First-principles data

Q: What does DFT (r2SCAN) give for interstitial I in RuAl (Pm-3m) (most stable site, I takes a site of Al and pushes that atom out, I next to 8 Ru and 5 Al, host Al displaced off the lattice sites)?
A: The Bader charge of I is 0.12 e and the Bader volume of I is 16.2 Å³.

Task: estimate the DFT (r2SCAN) result for I migration by the interstitial mechanism in RhAl (Pm-3m) (at the highest saddle for diffusion in three dimensions, I next to 3 Al and 6 Rh, host Al displaced off the lattice sites).
Answer: Bader charge of I -0.71 e and Bader volume of I 20.2 Å³

Q: What does DFT (r2SCAN) give for migration of the I interstitial in rhodium silicide (Pnma, #62) (at rest I takes a site of Si and pushes that atom out, at the highest saddle for diffusion within the (100) plane, I next to 4 Rh and 6 Si, host Si/Rh displaced off the lattice sites)?
A: The Bader charge of I is 0.06 e and the Bader volume of I is 20.2 Å³.

Task: estimate the DFT (r2SCAN) result for migration of the I interstitial in nickel monosilicide (Pnma, #62) (at rest I takes a site of Si and pushes that atom out, at the highest saddle for diffusion along [010], I next to 5 Ni and 4 Si, host Ni/Si displaced off the lattice sites).
Answer: Bader charge of I -0.08 e and Bader volume of I 19.6 Å³

Task: estimate the DFT (r2SCAN) result for migration of the I interstitial in titanium trialuminide (I4/mmm, #139) (at rest I takes a site of Al and pushes that atom out, at the highest saddle for diffusion within the (001) plane, I next to 5 Al and 3 Ti, host Al displaced off the lattice sites).
Answer: Bader charge of I -1.82 e and Bader volume of I 28.5 Å³